First-principles data

When the (31-2) Bi2MnSe4 surface (C2/m) (Se termination above Bi, from the bulk band edges) is calculated with r2SCAN+rVV10, the E_vac − E_CBM is 3.80 eV.

We ran r2SCAN with HSE06 band edges on Al(Si) in BaCa2MgSi2O8 (P-3) and found that its number of unpaired electrons in the 0 charge state is 1 and its number of unpaired electrons in the -1 charge state is 0.00.